Task: estimate the LDA result for the neutral In<sub>Ga</sub> defect in hexagonal GaInS<sub>2</sub> (P-6m2, No. 187) (32-atom simulation cell, with respect to the elemental phases) (remark: doubtful: it includes the strain energy of another functional's geometry).
Answer: formation energy 0.13 eV

Task: estimate the PET-OMat-S (machine-learned potential) result for a neutral Ge vacancy in MgZnGeO4 (I212121) (28-atom cell, from the pure elements).
Answer: formation energy 11.16 eV

Task: estimate the SevenNet-l3i5 (machine-learned potential) result for a neutral F interstitial in NaAuF4 (I4/mcm) (24-atom cell, from the pure elements).
Answer: formation energy -0.08 eV

Task: estimate the rSCAN result for the neutral Va<sub>As</sub> defect (site 6 of 7) in monoclinic AlGa<sub>6</sub>As<sub>7</sub> (Cm, No. 8) (42-atom simulation cell, with respect to the elemental phases) (remark: doubtful: it includes the strain energy of another functional's geometry).
Answer: formation energy 3.66 eV

Q: What does PBE+D3(BJ) give for the neutral point defect Te_S (site 2 of 2) in Cd3SSeTe (P3m1) (supercell size: 36 atoms, reference: pure elements) (remark: doubtful: it includes the strain energy of another functional's geometry)?
A: The formation energy is 0.39 eV.

Q: What does optB86b-vdW give for a neutral Hf-on-Zr antisite in HfTiZr2O8 (I-42m) (48-atom cell, from the pure elements) (remark: doubtful: it includes the strain energy of another functional's geometry)?
A: The formation energy is -0.27 eV.

Q: What does PBE give for the neutral Pt<sub>i</sub> defect in hexagonal Pt<sub>4</sub>Ge<sub>3</sub>Si<sub>3</sub> (P-6m2, No. 187) (30-atom simulation cell, with respect to the elemental phases)?
A: The formation energy is 1.48 eV.

Q: What does r2SCAN give for the neutral Va<sub>Al</sub> defect in tetragonal AlScN<sub>2</sub> (P-4m2, No. 115) (32-atom simulation cell, with respect to the elemental phases) (remark: doubtful: it includes the strain energy of another functional's geometry)?
A: The formation energy is 8.72 eV.

Q: What does SCAN give for the neutral Va<sub>Nb</sub> defect in hexagonal NbB<sub>2</sub> (24-atom cell, Nb-rich growth conditions) (remark: doubtful: it includes the strain energy of another functional's geometry)?
A: The formation energy is 1.84 eV.

Q: What does PBE give for the neutral Va<sub>Cr</sub> defect in rhombohedral FeCrO<sub>3</sub> (R-3, No. 148) (40-atom simulation cell, with respect to the elemental phases)?
A: The formation energy is 4.62 eV.

Task: estimate the PET-MAD-S 1.6 (machine-learned potential) result for the neutral Va<sub>S</sub> defect (next to 3 Pt) in monoclinic Pt<sub>3</sub>TaS<sub>2</sub>Se<sub>6</sub> (Pm, No. 6) (36-atom simulation cell, with respect to the elemental phases) (remark: doubtful: it includes the strain energy of another functional's geometry).
Answer: formation energy 1.98 eV

Task: estimate the PBEsol result for the neutral Va<sub>Al</sub> defect in fluorite-type CuAl<sub>2</sub> (48-atom cell, Cu-rich growth conditions) (remark: doubtful: it includes the strain energy of another functional's geometry).
Answer: formation energy 2.00 eV

Task: estimate the r2SCAN+rVV10 result for a neutral Se-on-S antisite (site 2 of 3) in Pt3TeS3Se2 (Cm) (27-atom cell, from the pure elements) (remark: doubtful: it includes the strain energy of another functional's geometry).
Answer: formation energy 0.09 eV

Task: estimate the optB88-vdW result for a neutral Si vacancy (next to 5 Ge, 4 Mo and 1 W) in WMoGe2Si2 (P4mm) (24-atom cell, from the pure elements) (remark: doubtful: it includes the strain energy of another functional's geometry).
Answer: formation energy 1.30 eV

Task: estimate the PET-MAD-S 1.6 (machine-learned potential) result for the neutral Va<sub>C</sub> defect (next to 1 Al and 3 V) in trigonal VAlC<sub>2</sub> (P3m1, No. 156) (32-atom simulation cell, with respect to the elemental phases).
Answer: formation energy 0.06 eV

Q: What does r2SCAN+rVV10 give for the neutral Va<sub>Zn</sub> defect (next to 8 Cd, 2 Pd and 2 Zn) in orthorhombic Zn<sub>2</sub>Cd<sub>4</sub>PtPd (Pmm2, No. 25) (32-atom simulation cell, with respect to the elemental phases) (remark: doubtful: it includes the strain energy of another functional's geometry)?
A: The formation energy is 0.32 eV.

Task: estimate the PET-OMat-S (machine-learned potential) result for a neutral Cd vacancy (next to 2 S and 2 Se) in Cd3ZnS2Se2 (P1) (32-atom cell, from the pure elements).
Answer: formation energy 3.33 eV

Q: What does r2SCAN+rVV10 give for a neutral H interstitial in Sn9Si3O16 (C222) (28-atom cell, from the pure elements) (remark: doubtful: it includes the strain energy of another functional's geometry)?
A: The formation energy is 1.36 eV.

Task: estimate the MACE-MPA-0 (machine-learned potential) result for the neutral Va<sub>Si</sub> defect (next to 3 W and 6 Zr) in trigonal WZrSi (P31m, No. 157) (27-atom simulation cell, with respect to the elemental phases).
Answer: formation energy 3.91 eV

Q: What does r2SCAN give for the neutral Va<sub>Hf</sub> defect in zinc-blende HfC (F-43m, No. 216) (32-atom cell, Hf-rich growth conditions)?
A: The formation energy is 8.70 eV.

Q: What does PET-OMAD-S+D3(BJ) (machine-learned potential) give for the neutral Va<sub>Se</sub> defect (next to 1 Ge and 2 Sn) in monoclinic Sn<sub>2</sub>GeSe<sub>6</sub> (C2/m, No. 12) (27-atom simulation cell, with respect to the elemental phases)?
A: The formation energy is 0.98 eV.

Task: estimate the PBEsol result for the neutral Va<sub>Ge</sub> defect (next to 3 Ge and 1 Si) in triclinic Ge<sub>3</sub>Si (P-1, No. 2) (32-atom cell, Si-rich growth conditions).
Answer: formation energy 2.73 eV

Task: estimate the MACE-MPA-0 (machine-learned potential) result for a neutral Ge vacancy in GeSi2N4 (Cc) (28-atom cell, from the pure elements).
Answer: formation energy 8.39 eV

Q: What does AM05 give for a neutral W vacancy (next to 8 Ge and 2 Si) in WGeSi (Cm) (36-atom cell, from the pure elements) (remark: doubtful: it includes the strain energy of another functional's geometry)?
A: The formation energy is 1.92 eV.